Simulation summary

## a-InGaZnO4, Zn atom (bonded to 4 O; 3.45 Å from the defect) at an O vacancy (charge 0; the missing O was bonded to 2 In and 2 Zn; nearest metals In at 1.7 Å, Zn at 1.8 Å, In at 2.4 Å, Ga at 3.0 Å and Zn at 3.5 Å)
HSE06 on r2SCAN geometries results
remark: such values missed their lab check; a learned potential made the glass; includes a lasting rearrangement of the glass
C_Q(⁶⁷Zn): 36.6 MHz

## amorphous phase of In-Ga-Zn-O with 2:1:3 cation stoichiometry, Zn atom (bonded to 4 O; 3.91 Å from the defect) at interstitial H (charge -1; as a hydroxyl; nearest metals Ga at 2.4 Å, Zn at 2.5 Å, Zn at 2.5 Å, In at 2.5 Å and Zn at 2.6 Å)
DFT (r2SCAN) results
remark: such values missed their lab check; a learned potential made the glass; it may ionize in a larger cell; metals trap two of the electrons, and in HSE06 such forms are almost never as stable as charge +1; includes a lasting rearrangement of the glass
C_Q(⁶⁷Zn): 17.1 MHz
electric field gradient asymmetry parameter: 0.77

## amorphous In-Ga-Zn oxide (In:Ga:Zn = 4:2:3), Zn atom (bonded to 5 O; 3.15 Å from the defect) at an O vacancy (charge +2; the missing O was bonded to 1 In, 1 Ga and 1 Zn; nearest metals Zn at 2.0 Å, Ga at 2.5 Å, In at 2.5 Å, Zn at 3.2 Å and Ga at 3.6 Å)
DFT (r2SCAN) results
remark: such values missed their lab check; a learned potential made the glass
C_Q(⁶⁷Zn): 7.8 MHz
electric field gradient asymmetry parameter: 0.40

## amorphous phase of In-Ga-Zn-O with 5:1:6 cation stoichiometry, Zn atom (bonded to 4 O; 3.80 Å from the defect) at interstitial H (charge -1; as H on metal; nearest metals Zn at 1.7 Å, Zn at 1.8 Å, In at 2.6 Å, In at 2.9 Å and Ga at 3.0 Å)
LAK on r2SCAN geometries results
remark: such values missed their lab check; a learned potential made the glass; usually not the lowest form at this charge
C_Q(⁶⁷Zn): 18.6 MHz

## amorphous phase of In-Ga-Zn-O with 2:1:1 cation stoichiometry, Zn atom (bonded to 4 O at 1.92 to 1.99 Å), defect-free, quenched sample 4
LAK on r2SCAN geometries results
remark: such values missed their lab check; a learned potential made the glass
C_Q(⁶⁷Zn): -4.9 MHz

## amorphous phase of In-Ga-Zn-O with 2:1:2 cation stoichiometry, Zn atom (bonded to 5 O; to 4 O without the defect; 3.04 Å from the defect) at interstitial H (charge -1; as a hydroxyl; nearest metals Ga at 2.5 Å, Ga at 2.6 Å, Zn at 2.7 Å, Zn at 2.7 Å and Zn at 3.0 Å)
DFT (r2SCAN) results
remark: such values missed their lab check; a learned potential made the glass; it may ionize in a larger cell; metals trap two of the electrons, and in HSE06 such forms are almost never as stable as charge +1; includes a lasting rearrangement of the glass
C_Q(⁶⁷Zn): -23.2 MHz
electric field gradient asymmetry parameter: 0.31

## amorphous In-Ga-Zn oxide (In:Ga:Zn = 3:1:1), Zn atom (bonded to 4 O; 2.50 Å from the defect) at interstitial H (charge -1; as H on metal; nearest metals Zn at 1.7 Å, In at 1.9 Å, Zn at 2.5 Å, Ga at 3.0 Å and In at 3.1 Å)
LAK on r2SCAN geometries results
remark: such values missed their lab check; a learned potential made the glass; usually not the lowest form at this charge
C_Q(⁶⁷Zn): -18.2 MHz

## amorphous phase of In-Ga-Zn-O with 1:1:2 cation stoichiometry, Zn atom (bonded to 4 O; 3.78 Å from the defect) at an O vacancy holding two H (charge +2; as one H on metal and a hydroxyl; the missing O was bonded to 1 In and 3 Zn; nearest metals Zn at 2.0 Å, Zn at 2.0 Å, In at 2.1 Å, Zn at 2.4 Å and Zn at 3.6 Å)
DFT (r2SCAN) results
remark: such values missed their lab check; a learned potential made the glass
C_Q(⁶⁷Zn): -12.3 MHz
electric field gradient asymmetry parameter: 0.58

## amorphous ternary oxide containing indium and zinc in a mole ratio of 1 to 5, Zn atom (bonded to 4 O; 3.90 Å from the defect) at an O vacancy holding one H (charge +1; as H on metal; the missing O was bonded to 1 In and 3 Zn; nearest metals Zn at 1.9 Å, Zn at 2.0 Å, In at 2.4 Å, Zn at 2.8 Å and Zn at 3.1 Å)
LAK on r2SCAN geometries results
remark: such values missed their lab check; a learned potential made the glass; the sign means little, as η is near 1
C_Q(⁶⁷Zn): 16.0 MHz

## amorphous phase of In-Ga-Zn-O with 3:1:2 cation stoichiometry, Zn atom (bonded to 4 O; 3.30 Å from the defect) at an O vacancy holding one H (charge +1; as H on metal; the missing O was bonded to 3 In and 1 Zn; nearest metals Zn at 2.0 Å, In at 2.2 Å, In at 2.5 Å, In at 2.5 Å and In at 3.6 Å)
DFT (r2SCAN) results
remark: such values missed their lab check; a learned potential made the glass
C_Q(⁶⁷Zn): 19.1 MHz
electric field gradient asymmetry parameter: 0.81

## amorphous phase of In-Ga-Zn-O with 5:1:3 cation stoichiometry, Zn atom (bonded to 4 O; 3.81 Å from the defect) at an O vacancy holding one H (charge +1; as H on metal; the missing O was bonded to 3 In and 1 Ga; nearest metals Ga at 1.8 Å, In at 2.2 Å, In at 2.3 Å, In at 2.3 Å and In at 3.4 Å)
LAK on r2SCAN geometries results
remark: such values missed their lab check; a learned potential made the glass; the sign means little, as η is near 1
C_Q(⁶⁷Zn): 13.0 MHz

## amorphous ternary oxide containing gallium and zinc in a mole ratio of 1 to 1, Zn atom (bonded to 4 O; 2.47 Å from the defect) at an O vacancy (charge +2; the missing O was bonded to 1 Ga and 3 Zn; nearest metals Zn at 2.0 Å, Zn at 2.3 Å, Zn at 2.5 Å, Ga at 3.2 Å and Ga at 3.2 Å)
LAK on r2SCAN geometries results
remark: such values missed their lab check; a learned potential made the glass; includes a lasting rearrangement of the glass
C_Q(⁶⁷Zn): 33.4 MHz

## amorphous ternary oxide containing indium and zinc in a mole ratio of 5 to 1, Zn atom (neighbours O at 1.87, 1.93, 1.99 and 2.00 Å; nearest metal Zn at 2.92 Å; 2.75 Å from the defect) at interstitial H (charge +1; as a hydroxyl; nearest metals Zn at 2.2 Å, In at 2.5 Å, In at 2.5 Å, Zn at 2.7 Å and In at 2.8 Å)
LAK on r2SCAN geometries results
remark: such values missed their lab check; a learned potential made the glass
C_Q(⁶⁷Zn): -20.9 MHz
electric field gradient asymmetry parameter: 0.72

## amorphous Ga-Zn oxide (Ga:Zn = 1:5), Zn atom (bonded to 4 O; 3.34 Å from the defect) at interstitial H (charge -1; as H on metal; nearest metals Zn at 1.6 Å, Zn at 1.8 Å, Zn at 1.9 Å, Zn at 3.3 Å and Zn at 3.4 Å)
LAK on r2SCAN geometries results
remark: such values missed their lab check; a learned potential made the glass; usually not the lowest form at this charge
C_Q(⁶⁷Zn): 26.7 MHz

## amorphous In-Zn oxide (In:Zn = 1:3), Zn atom (bonded to 4 O; 2.72 Å from the defect) at an O vacancy (charge 0; the missing O was bonded to 2 In and 2 Zn; nearest metals Zn at 1.6 Å, In at 2.0 Å, Zn at 2.2 Å, In at 2.6 Å and Zn at 2.7 Å)
HSE06 on r2SCAN geometries results
remark: such values missed their lab check; a learned potential made the glass; it may ionize in a larger cell
C_Q(⁶⁷Zn): -23.4 MHz

## amorphous phase of In-Ga-Zn-O with 4:1:1 cation stoichiometry, Zn atom (bonded to 4 O; 2.82 Å from the defect) at an O vacancy (charge +2; the missing O was bonded to 3 In and 1 Ga; nearest metals Ga at 2.1 Å, In at 2.5 Å, In at 2.5 Å, In at 2.6 Å and Zn at 2.8 Å)
DFT (r2SCAN) results
remark: such values missed their lab check; a learned potential made the glass
C_Q(⁶⁷Zn): 28.8 MHz
electric field gradient asymmetry parameter: 0.60

## amorphous phase of In-Ga-Zn-O with 1:1:4 cation stoichiometry, Zn atom (bonded to 4 O; 3.58 Å from the defect) at an O vacancy (charge 0; the missing O was bonded to 1 In, 1 Ga and 1 Zn; nearest metals Ga at 1.4 Å, In at 1.8 Å, Zn at 2.5 Å, In at 3.5 Å and In at 3.5 Å)
HSE06 on r2SCAN geometries results
remark: such values missed their lab check; a learned potential made the glass
C_Q(⁶⁷Zn): 25.2 MHz

## amorphous phase of In-Ga-Zn-O with 1:3:6 cation stoichiometry, Zn atom (bonded to 4 O; 3.03 Å from the defect) at interstitial H (charge -1; as H on metal; nearest metals Zn at 1.6 Å, Ga at 2.4 Å, Zn at 2.8 Å, Zn at 2.9 Å and Zn at 3.0 Å)
HSE06 on r2SCAN geometries results
remark: such values missed their lab check; a learned potential made the glass; usually not the lowest form at this charge
C_Q(⁶⁷Zn): 46.0 MHz

## amorphous Ga-Zn oxide (Ga:Zn = 2:1), Zn atom (bonded to 5 O; 3.13 Å from the defect) at an O vacancy (charge +2; the missing O was bonded to 3 Ga; nearest metals Ga at 2.0 Å, Ga at 2.2 Å, Ga at 2.4 Å, Zn at 3.1 Å and Ga at 3.1 Å)
DFT (r2SCAN) results
remark: such values missed their lab check; a learned potential made the glass
C_Q(⁶⁷Zn): 14.5 MHz
electric field gradient asymmetry parameter: 0.20

## amorphous ternary oxide containing gallium and zinc in a mole ratio of 1 to 2, Zn atom (bonded to 4 O; 3.04 Å from the defect) at an O vacancy holding one H (charge +1; as H on metal; the missing O was bonded to 1 Ga and 3 Zn; nearest metals Ga at 1.8 Å, Zn at 1.9 Å, Zn at 2.4 Å, Zn at 3.0 Å and Zn at 3.2 Å)
LAK on r2SCAN geometries results
remark: such values missed their lab check; a learned potential made the glass
C_Q(⁶⁷Zn): -27.0 MHz